First-principles data

## amorphous SiO2 with 4.1 OH per nm², bis(diethylamino)silane adsorbed on a full inhibitor layer of (dimethylamino)trimethylsilane (bound by SiMe3(NMe2) + H* → SiC3H9* + C2H7N; 2.8 per nm²), less one molecule per cell,, 1.45 nm² cell
ωB97M-V//r2SCAN+rVV10 results
remark: not checked against measurements; one patch of a glass that a learned potential made; the slab has a lower form
energy of molecular adsorption, with negative values meaning bound: -0.82 eV